Relaxed structures from a DFT study of these cases:
- a Si dangling bond (backed by two C and one N) with added SH near the interface of nitrided SiO2 on 4H-SiC(11-20)
- a Si dangling bond (backed by two C and one N) near the interface of nitrided SiO2 on 4H-SiC(11-20)

They can include metastable forms and reference structures, such as a clean host or a free molecule. Learned potentials proposed many of the starting structures, and made any amorphous part.

A periodic cell (C68H4N12O60SSi107, charge +2, net moment 2 μB), relaxed in HSE06:
252
Lattice="10.6618 0 0 0 10.0772 0 0.2082 1.0451 27.3764" pbc="T T T"
Si 2.632 0.168 0.608
C 2.709 2.144 0.559
Si 8.001 0.386 0.743
Si 9.952 5.416 0.711
Si 6.204 7.814 0.729
C 6.297 9.691 0.717
Si 0.989 2.922 0.761
Si 6.259 2.867 0.806
Si 4.593 5.295 0.793
Si 0.941 7.855 0.78
N 7.869 2.166 0.918
N 6.215 4.612 0.92
N 0.881 4.662 0.888
N 4.632 7.042 0.928
N 10.014 7.149 0.922
N 1 9.62 0.868
C 8.936 4.676 2.139
C 3.617 9.671 2.139
Si 0.079 0.237 2.196
Si 5.374 0.266 2.215
C 0.038 2.134 2.166
Si 3.588 2.758 2.22
Si 8.905 2.79 2.231
C 3.587 4.652 2.236
Si 1.834 5.299 2.239
Si 7.162 5.295 2.219
C 1.879 7.171 2.234
C 7.209 7.179 2.174
Si 3.653 7.763 2.221
Si 8.981 7.807 2.203
C 8.963 9.711 2.168
C 5.35 2.15 2.26
Si 2.722 0.226 3.722
Si 8.066 0.252 3.748
C 2.696 2.127 3.738
Si 9.825 5.296 3.744
Si 6.3 7.806 3.746
C 6.286 9.698 3.74
C 8.056 2.155 3.771
Si 0.927 2.765 3.758
Si 6.265 2.777 3.782
C 0.938 4.656 3.766
C 6.286 4.668 3.774
Si 4.498 5.286 3.777
C 4.52 7.185 3.778
C 9.835 7.194 3.764
Si 0.961 7.805 3.769
C 0.94 9.696 3.756
Si 0.061 0.247 5.296
Si 5.394 0.247 5.282
C 0.048 2.141 5.291
C 5.38 2.142 5.3
Si 3.601 2.76 5.288
Si 8.937 2.771 5.307
C 3.606 4.649 5.3
C 8.941 4.659 5.283
Si 1.83 5.284 5.301
Si 7.165 5.293 5.302
C 1.846 7.179 5.298
C 7.179 7.185 5.285
Si 3.623 7.807 5.301
Si 8.951 7.809 5.297
C 3.615 9.695 5.272
C 8.946 9.697 5.285
C 2.716 2.14 6.827
C 8.048 2.144 6.837
Si 0.94 2.766 6.83
Si 6.269 2.77 6.832
C 0.944 4.653 6.833
C 6.277 4.657 6.833
Si 4.497 5.286 6.833
Si 9.831 5.289 6.824
C 4.508 7.18 6.834
C 9.841 7.181 6.826
Si 0.954 7.807 6.83
Si 6.284 7.809 6.82
C 0.949 9.694 6.834
C 6.279 9.695 6.817
Si 2.725 10.325 6.82
Si 8.056 10.328 6.825
C 7.177 7.18 8.348
C 5.382 2.144 8.358
C 10.715 2.139 8.365
Si 3.603 2.766 8.371
Si 8.934 2.765 8.374
C 3.611 4.654 8.365
C 8.944 4.653 8.362
Si 1.83 5.285 8.365
Si 7.164 5.29 8.364
C 1.846 7.178 8.356
Si 3.623 7.808 8.371
Si 8.953 7.807 8.361
C 3.613 9.696 8.362
C 8.948 9.693 8.36
Si 0.063 10.325 8.377
Si 5.392 10.329 8.353
C 2.716 2.141 9.914
C 8.046 2.142 9.911
Si 0.931 2.759 9.908
Si 6.264 2.77 9.893
C 0.946 4.648 9.898
C 6.281 4.657 9.898
Si 4.498 5.288 9.899
Si 9.824 5.28 9.902
C 4.517 7.182 9.903
C 9.848 7.174 9.885
Si 0.965 7.803 9.898
Si 6.297 7.809 9.888
C 0.952 9.69 9.924
C 6.284 9.694 9.878
Si 2.731 10.324 9.912
Si 8.063 10.326 9.903
C 10.71 2.134 11.439
C 5.387 2.153 11.418
C 8.933 4.645 11.443
C 3.628 4.661 11.431
Si 1.835 5.272 11.432
Si 7.153 5.29 11.44
C 1.861 7.176 11.409
C 7.19 7.184 11.408
Si 8.978 7.806 11.43
C 8.951 9.695 11.434
Si 5.408 10.331 11.416
Si 8.92 2.75 11.466
Si 3.592 2.769 11.461
Si 3.645 7.806 11.455
C 3.619 9.7 11.453
Si 10.729 10.316 11.484
C 9.905 7.173 12.945
C 6.306 9.695 12.942
C 8.027 2.13 13.034
C 2.673 2.15 13.032
Si 0.894 2.724 13.011
Si 6.254 2.775 12.977
C 0.94 4.629 12.97
C 6.275 4.665 13.01
Si 4.486 5.294 12.997
Si 9.849 5.286 12.958
C 4.567 7.175 13.005
Si 1.011 7.796 12.977
Si 6.334 7.803 12.974
Si 2.717 10.345 13.007
Si 8.081 10.305 13.014
C 0.96 9.682 13.072
N 5.227 2.144 14.239
N 2.034 7.109 14.221
N 10.579 2.006 14.311
N 3.496 4.629 14.296
N 7.343 7.14 14.255
N 9.029 9.578 14.331
Si 1.892 5.377 14.407
Si 8.949 7.818 14.436
Si 5.359 10.463 14.369
Si 9 2.772 14.534
Si 3.651 2.879 14.469
C 9.009 4.672 14.535
Si 7.252 5.383 14.464
Si 3.606 7.827 14.477
C 3.662 9.692 14.473
Si 10.613 10.337 14.572
H 3.162 10.043 15.385
O 6.366 10.122 15.567
O 0.924 5.165 15.713
O 9.657 7.112 15.733
H 8.419 2.271 15.796
O 6.475 4.941 15.801
Si 9.988 5.504 15.914
O 4.207 7.314 15.883
O 3.155 2.524 15.985
O 0.458 9.906 16.075
O 4.17 4.673 17.102
Si 5.747 5.045 17.226
Si 6.401 10.012 17.154
Si 3.348 3.32 17.407
O 9.534 5.054 17.393
Si 4.643 7.589 17.416
O 5.139 9.113 17.59
O 7.777 9.329 17.575
Si 0.545 9.984 17.716
O 6.414 1.408 17.757
O 5.838 6.559 17.762
O 0.396 1.456 18.106
O 1.912 3.579 18.065
O 6.417 3.991 18.237
O 1.967 9.453 18.268
O 3.407 7.332 18.416
O 4.231 2.501 18.494
O 10.086 9.155 18.549
Si 5.836 2.559 18.702
Si 0.952 2.669 18.995
Si 9.871 5.028 18.975
Si 8.534 9.279 18.994
O 0.417 6.07 19.276
Si 2.755 8.499 19.319
O 10.337 3.551 19.429
O 7.902 8.017 19.775
O 8.624 5.487 19.909
O 8.268 10.58 19.926
O 3.986 9.248 20.044
O 6.305 2.313 20.209
O 1.818 2.153 20.253
O 1.788 7.911 20.477
Si 0.654 6.8 20.702
Si 8.438 6.867 20.756
Si 7.211 1.193 20.943
O 9.903 7.403 21.227
Si 4.585 9.736 21.453
O 6.16 10.135 21.454
Si 2.379 1.812 21.707
O 3.738 0.976 21.802
O 1.029 5.7 21.837
O 7.475 6.64 22.028
O 8.071 1.96 22.089
O 1.185 0.998 22.459
O 4.33 8.557 22.531
O 2.755 3.138 22.57
O 9.723 4.081 22.702
O 7.028 4.228 22.906
Si 8.329 3.267 23.008
Si 0.23 5.15 23.124
Si 6.857 5.797 23.273
O 5.319 6.283 23.57
Si 4.937 7.857 23.841
O 10.247 6.335 23.997
Si 1.043 10.875 24.048
Si 2.42 3.398 24.117
O 1.345 4.586 24.147
O 6.394 8.484 24.09
O 8.499 2.745 24.546
O 1.905 9.616 24.535
O 10.16 10.762 24.454
O 7.735 5.966 24.649
O 1.699 2.098 24.77
O 7.552 10.475 25.023
O 3.661 3.74 25.081
Si 9.13 6.656 25.085
O 3.995 8.222 25.128
O 8.905 8.247 25.056
Si 8.862 1.303 25.159
Si 7.434 8.89 25.213
Si 2.848 9.179 25.764
S 10.553 3.672 26.376
Si 4.061 4.007 26.611
O 9.578 6.135 26.583
O 3.385 10.493 26.63
O 6.941 8.384 26.659
O 9.127 1.333 26.766
O 1.885 8.385 26.803
O 5.6 3.476 26.86
O 4.12 5.625 26.864
H 9.38 3.665 27.122
H 5.971 11.082 27.2
